Computed values

| Formula | Case | Theory | Remark | Result |
|---|---|---|---|---|
| aqueous-phase reaction of F⁻ with the hafnium silicate model cluster Si(OH)₃–OHf(OH)₃ that breaks the Si–O bond | 3 extra explicit H2O, [etchant] = 1 M, associative pathway | ωB97M-V/SMD//B3LYP-D4 | this method missed its lab check; the metal has fewer neighbors than in many solids, so may react far more easily than its film; the metal may hold too few waters; forms with a further bridge, which can be much lower, were left out | gas-phase electronic term ΔE‡_gas of the Gibbs energy of activation at 25 °C 98.5 kJ mol⁻¹; continuum solvation component of the Gibbs free energy barrier at 25 °C -21.7 kJ mol⁻¹; zero-point vibrational energy (ZPVE) contribution to the Gibbs energy of activation at 25 °C -15.9 kJ mol⁻¹; thermal enthalpy term ΔH‡_therm of the Gibbs energy of activation at 25 °C -2.1 kJ mol⁻¹; activation entropy term −TΔS‡ at 25 °C 4.7 kJ mol⁻¹ |
| scission of the Si-N bond of Si(NH₂)₂(OH)-NH₂ (a Si3N4 model cluster) by H₂PO₄⁻ in aqueous solution | 3 extra explicit H2O, [etchant] = 1 M, associative pathway | ωB97M-V/SMD//B3LYP-D4 | this method missed its lab check; ωB97M-V's Si-N barriers are far below those from measured etch rates | gas-phase electronic term ΔE‡_gas of the Gibbs energy of activation at 25 °C 92.0 kJ mol⁻¹; continuum solvation component of the Gibbs free energy barrier at 25 °C -131.7 kJ mol⁻¹; zero-point vibrational energy (ZPVE) contribution to the Gibbs energy of activation at 25 °C 14.7 kJ mol⁻¹; thermal enthalpy term ΔH‡_therm of the Gibbs energy of activation at 25 °C -1.5 kJ mol⁻¹; activation entropy term −TΔS‡ at 25 °C 52.6 kJ mol⁻¹ |
| aqueous-phase Si–P bond scission in the cluster model SiF₃–PH₂ of P-doped Si, etchant OH⁻ | 3 extra explicit H2O, [etchant] = 1 M, associative pathway | ωB97M-V/SMD//B3LYP-D4 | this method missed its lab check | gas-phase electronic term ΔE‡_gas of the Gibbs energy of activation at 25 °C 43.0 kJ mol⁻¹; continuum solvation component of the Gibbs free energy barrier at 25 °C 24.5 kJ mol⁻¹; zero-point vibrational energy (ZPVE) contribution to the Gibbs energy of activation at 25 °C -10.0 kJ mol⁻¹; thermal enthalpy term ΔH‡_therm of the Gibbs energy of activation at 25 °C 0.2 kJ mol⁻¹; activation entropy term −TΔS‡ at 25 °C -1.5 kJ mol⁻¹ |
| cleavage of the Si–O bond by aqueous F⁻ in the SiF₃-OSiH₃ cluster model of SiO₂ | 6 extra explicit H2O, [etchant] = 1 M, associative pathway | ωB97M-V/SMD//B3LYP-D4 | this method missed its lab check | gas-phase electronic term ΔE‡_gas of the Gibbs energy of activation at 25 °C -17.5 kJ mol⁻¹; continuum solvation component of the Gibbs free energy barrier at 25 °C 52.9 kJ mol⁻¹; zero-point vibrational energy (ZPVE) contribution to the Gibbs energy of activation at 25 °C -3.0 kJ mol⁻¹; thermal enthalpy term ΔH‡_therm of the Gibbs energy of activation at 25 °C -0.1 kJ mol⁻¹; activation entropy term −TΔS‡ at 25 °C -1.5 kJ mol⁻¹ |
| aqueous hydrolysis of the Si-O bond of Si(OH)₂-O in the ring Si(OH)₂O(SiH₂O) (a cluster model of strained SiO₂) | associative reaction in pure water with 3 more waters included explicitly | ωB97M-V/SMD//B3LYP-D4 | this method missed its lab check; rough, as its top isn't a saddle | gas-phase electronic term ΔE‡_gas of the Gibbs energy of activation at 25 °C -12.3 kJ mol⁻¹; continuum solvation component of the Gibbs free energy barrier at 25 °C -17.2 kJ mol⁻¹ |
| Sn–O bond cleavage in Sn(OH)-OSnOH (a cluster model of SnO) by OH⁻ in aqueous solution | 1 M etchant, +3 explicit H2O, hydrolytic cleavage | ωB97M-V/SMD//B3LYP-D4 | this method missed its lab check; rough, as its top isn't a saddle; the metal has fewer neighbors than in many solids, so may react far more easily than its film; the metal may hold too few waters; ωB97M-V's barriers on metals are below measured ones; forms with a further bridge, which can be much lower, were left out | gas-phase electronic term ΔE‡_gas of the Gibbs energy of activation at 25 °C 60.6 kJ mol⁻¹; continuum solvation component of the Gibbs free energy barrier at 25 °C -21.9 kJ mol⁻¹; zero-point vibrational energy (ZPVE) contribution to the Gibbs energy of activation at 25 °C -6.3 kJ mol⁻¹; thermal enthalpy term ΔH‡_therm of the Gibbs energy of activation at 25 °C 0.5 kJ mol⁻¹; activation entropy term −TΔS‡ at 25 °C -2.1 kJ mol⁻¹ |
| aqueous reaction of the OH⁻ ion with GeF₃–OSi(OH)₃ (a molecular model of germanium silicate) to cleave the Ge–O linkage | 3 extra explicit H2O, [etchant] = 1 M, associative pathway | ωB97M-V/SMD//B3LYP-D4 | this method missed its lab check | gas-phase electronic term ΔE‡_gas of the Gibbs energy of activation at 25 °C 89.0 kJ mol⁻¹; continuum solvation component of the Gibbs free energy barrier at 25 °C -54.0 kJ mol⁻¹; zero-point vibrational energy (ZPVE) contribution to the Gibbs energy of activation at 25 °C -1.4 kJ mol⁻¹; thermal enthalpy term ΔH‡_therm of the Gibbs energy of activation at 25 °C -3.9 kJ mol⁻¹; activation entropy term −TΔS‡ at 25 °C 9.8 kJ mol⁻¹ |
| scission of the Si-N bond of Si(OH)₃-NHSiH₃ (a Si3N4 model cluster) by OH⁻ in aqueous solution | 1 explicit waters beyond the reactants, c(etchant) = 1 mol/L, associative | ωB97M-V/SMD//B3LYP-D4 | this method missed its lab check; with so few waters the barrier may be far off; ωB97M-V's Si-N barriers are far below those from measured etch rates | gas-phase electronic term ΔE‡_gas of the Gibbs energy of activation at 25 °C 34.7 kJ mol⁻¹; continuum solvation component of the Gibbs free energy barrier at 25 °C 12.9 kJ mol⁻¹; zero-point vibrational energy (ZPVE) contribution to the Gibbs energy of activation at 25 °C -4.1 kJ mol⁻¹; thermal enthalpy term ΔH‡_therm of the Gibbs energy of activation at 25 °C -5.5 kJ mol⁻¹; activation entropy term −TΔS‡ at 25 °C 13.4 kJ mol⁻¹ |
| aqueous cleavage of the Hf-O bond of Hf(OH)3-OAl(OH)2(H2O) (a cluster model of doped or mixed HfO2) by F⁻ | microsolvated by 3 extra waters, 1 mol/L etchant, metal binds the entering ligand first | ωB97M-V/SMD//B3LYP-D4 | this method missed its lab check; the metal has fewer neighbors than in many solids, so may react far more easily than its film; the metal may hold too few waters; ωB97M-V's barriers on metals are below measured ones; forms with a further bridge, which can be much lower, were left out | gas-phase electronic term ΔE‡_gas of the Gibbs energy of activation at 25 °C 26.4 kJ mol⁻¹; continuum solvation component of the Gibbs free energy barrier at 25 °C 5.2 kJ mol⁻¹; zero-point vibrational energy (ZPVE) contribution to the Gibbs energy of activation at 25 °C 9.4 kJ mol⁻¹; thermal enthalpy term ΔH‡_therm of the Gibbs energy of activation at 25 °C -6.6 kJ mol⁻¹; activation entropy term −TΔS‡ at 25 °C 15.0 kJ mol⁻¹ |
| cleavage of the Zr–O bond by aqueous F⁻ in the Zr(OH)₃-OZr(OH)₃ cluster model of ZrO₂ | microsolvated by 3 extra waters, 1 mol/L etchant, metal binds the entering ligand first | ωB97M-V/SMD//B3LYP-D4 | this method missed its lab check; the metal has fewer neighbors than in many solids, so may react far more easily than its film; the metal may hold too few waters; ωB97M-V's barriers on metals are below measured ones; forms with a further bridge, which can be much lower, were left out | gas-phase electronic term ΔE‡_gas of the Gibbs energy of activation at 25 °C 46.5 kJ mol⁻¹; continuum solvation component of the Gibbs free energy barrier at 25 °C -1.3 kJ mol⁻¹; zero-point vibrational energy (ZPVE) contribution to the Gibbs energy of activation at 25 °C 4.2 kJ mol⁻¹; thermal enthalpy term ΔH‡_therm of the Gibbs energy of activation at 25 °C -4.4 kJ mol⁻¹; activation entropy term −TΔS‡ at 25 °C 8.6 kJ mol⁻¹ |
| Si-O bond breaking by HF(aq) in SiO₂ modeled as a Si(OH)₂F-OSi(OH)₃ cluster | no additional explicit H2O molecules, 1 mol/L etchant, associative route | ωB97M-V/SMD//B3LYP-D4 | this method missed its lab check | gas-phase electronic term ΔE‡_gas of the Gibbs energy of activation at 25 °C 49.6 kJ mol⁻¹; continuum solvation component of the Gibbs free energy barrier at 25 °C 5.4 kJ mol⁻¹; zero-point vibrational energy (ZPVE) contribution to the Gibbs energy of activation at 25 °C 5.2 kJ mol⁻¹; thermal enthalpy term ΔH‡_therm of the Gibbs energy of activation at 25 °C -5.5 kJ mol⁻¹; activation entropy term −TΔS‡ at 25 °C 40.5 kJ mol⁻¹ |
| aqueous cleavage of the Hf-O bond of Hf(OH)3-OZr(OH)3 (a cluster model of doped or mixed HfO2) by water | pure-water hydrolysis, 3 explicit water molecules added | ωB97M-V/SMD//B3LYP-D4 | this method missed its lab check; the metal has fewer neighbors than in many solids, so may react far more easily than its film; the metal may hold too few waters; ωB97M-V's barriers on metals are below measured ones; forms with a further bridge, which can be much lower, were left out | gas-phase electronic term ΔE‡_gas of the Gibbs energy of activation at 25 °C 48.9 kJ mol⁻¹; continuum solvation component of the Gibbs free energy barrier at 25 °C 6.5 kJ mol⁻¹; zero-point vibrational energy (ZPVE) contribution to the Gibbs energy of activation at 25 °C -2.6 kJ mol⁻¹; thermal enthalpy term ΔH‡_therm of the Gibbs energy of activation at 25 °C -2.1 kJ mol⁻¹; activation entropy term −TΔS‡ at 25 °C 4.1 kJ mol⁻¹ |